Computed values

* orthorhombic Sc$_3$CoCu$_2$ in Cmmm, W substitutional on Sc (8-fold site), W doping level: 16.7%: HSE06 (remark: doubtful) density of states within about 0.4 eV of the Fermi level 0.427 states/eV per atom, spin polarisation near the Fermi level 7.90 %, net spin moment of the cell 1.761 μB, largest spin moment on one atom 1.753 μB
* orthorhombic Co$_5$Ni$_3$B$_4$ in Amm2: MACE-MPA-0 (machine-learned potential) volume 8.7 Å³ per atom
* orthorhombic HfTa$_2$WSi$_2$ in Fmm2: r²SCAN lattice constant a 5.063 Å, lattice constant b 8.751 Å, lattice constant c 8.728 Å
* Sr2AgZn in P4/mmm, neutral Ag vacancy, 32-atom cell, from the pure elements: MACE-MPA-0 (machine-learned potential) defect formation energy 0.72 eV
* tetragonal LaFeCN in P4/nmm, Ga substitutional on Fe, 1 out of 8: r²SCAN+rVV10 density of states within about 0.4 eV of the Fermi level 0.286 states/eV per atom, spin polarisation near the Fermi level 23.85 %, net spin moment of the cell 13.6 μB, largest spin moment on one atom 2.340 μB
* UCoO4 in Imma, Fe substituting for Co, 1 in 4: HISS theoretical widest gap near the Fermi level 2.169 eV, theoretical gap between filled and empty levels 2.169 eV, net spin moment of the cell 13 μB, largest spin moment on one atom 3.311 μB
* tetragonal BaZnAl$_3$ in I4mm, Sn substitutional on Al (5-fold site), 1 out of 15: PBEsol substitution energy -0.50 eV
* tetragonal GaO in P4$_1$2$_1$2, (001) surface plane, film thickness 13.5 Å: MACE-MPA-0 (machine-learned potential) surface energy 1.20 J/m²
* triclinic Al$_2$Si$_2$S$_3$O$_3$ in P1: PBEsol (remark: doubtful: the cell and its end members may not have kept one structure) energy of mixing from AlSiO3 and AlSiS3 in the P-31m structure 98.65 meV/atom
* monoclinic Sc$_5$Ga$_3$ in C2/m, Ge substitutional on Ga (site 2 of 2), 1 out of 12: HSE06 (remark: doubtful) substitution energy -0.96 eV
* N2S3Cl2 in P21, sheet, 1 layer: r²SCAN+D3(BJ) (remark: doubtful) ionization potential 6.32 eV
* tetragonal Au$_5$Cu$_3$ in P4/mmm, Ag substitutional on Cu (site 1 of 2), Ag doping level: 8.33%: r²SCAN (remark: doubtful: the k-mesh, or the interpolation on it, may be too coarse) lattice constant a 2.912 Å, lattice constant c 14.62 Å
* Ta$_2$S, Cl substitutional on S in a sheet, 1 out of 8: r²SCAN+SOC (remark: doubtful) work function 4.57 eV
* tetragonal U$_2$Ru$_2$Sn in P4/mbm, Zn substitutional on Sn, 1 out of 6: PBEsol density of states within about 0.4 eV of the Fermi level 1.900 states/eV per atom
* monoclinic Ca$_2$LaCu$_4$Ga$_2$ in C2/m, neutral Ca vacancy, 27-site supercell, all Δμ = 0 relative to the elemental phases: PBEsol defect formation energy 2.27 eV
* tetragonal Cu$_3$AsS$_4$ in I$\bar{4}$2m, Sn substitutional on S, 1 out of 16: HSE06 (remark: doubtful: it includes the strain energy of another functional's geometry) substitution energy 2.05 eV
* tetragonal CoNi$_2$ in I4$_1$/amd: MEAM (force field) lowest optical phonon at the zone centre (negative if imaginary) 111.6 cm⁻¹
* CdZn2SSe2 in Cm: r²SCANh theoretical band gap 2.20 eV
* orthorhombic Pd$_4$Ni$_2$Ge$_2$Si in Amm2, (010) surface plane, film thickness 21.7 Å: N12 (remark: doubtful: it includes the strain energy of another functional's geometry) surface energy 1.76 J/m²
* SiBiTe$_3$, two-dimensional structure: LDA ionization potential 5.55 eV
* Mn2Fe2Ni3 in R3m, Re substituting for Mn (next to 6 Mn and 6 Ni), 12.5% Re: PBEsol (remark: doubtful) density of states within about 0.4 eV of the Fermi level 1.389 states/eV per atom, spin polarisation near the Fermi level -3.82 %, net spin moment of the cell 16.56 μB, largest spin moment on one atom 2.104 μB
* tetragonal Mn$_2$Fe$_2$PdNi$_3$ in P4/mmm, (110) surface plane, film thickness 9.3 Å: PBEsol density of states within about 0.2 eV of the Fermi level 0.770 states/eV per atom, spin polarisation near the Fermi level -40.12 %, largest spin moment on one atom 3.848 μB
* Ti2Sn, (10-10) film, about 8 Å thick, with Pb for the outermost Sn: WC density of states within about 0.2 eV of the Fermi level 1.174 states/eV per atom
* ZnSe in P42/mnm, (100) surface, 10.3 Å film: r²SCAN mean distance to the nearest neighbour 2.394 Å, distance between the film's outermost nuclei 8.030 Å, shortest distance between two atoms 2.336 Å
* cubic La$_3$Cu$_3$Bi$_4$ in I$\bar{4}$3d, Sb substitutional on Bi, 1 out of 16: HSE06 theoretical widest gap near the Fermi level 0.532 eV, theoretical gap between filled and empty levels 0.532 eV
* epsilon-Ti$_2$N, (101) surface plane, film thickness 10.2 Å: N12 density of states within about 0.2 eV of the Fermi level 0.995 states/eV per atom
* SiC, P substitutional on Si in a sheet, P doping level: 6.25%: HISS net spin moment of the cell 1 μB, largest spin moment on one atom 0.168 μB
* Mg2SeTe in I-42d: SCAN+rVV10 energy of formation -1.19 eV per atom
* orthorhombic ordered Cd$_{0.5}$Zn$_{0.5}$O in Cmc2$_1$, (010) surface plane, film thickness 19.0 Å: BEEF-vdW ionization potential 5.57 eV
* BaTeI in C2/m, Se substituting for I, 1 in 10: r²SCAN lattice constant a 8.256 Å, lattice constant b 16.44 Å, lattice constant c 4.857 Å, mean distance from the doped site to its 4 nearest neighbours 3.158 Å, change in volume per atom -0.822 %
* Zr$_6$PdSe$_2$, slab cut parallel to the (10$\bar{1}$0) plane, thickness t ≈ 13 Å (ordered-cell indices): HSE06 theoretical band gap 0.00 eV
* Pt2Sn3 in P63/mmc, Ag substituting for Pt, 25% Ag: r²SCAN density of states within about 0.4 eV of the Fermi level 0.329 states/eV per atom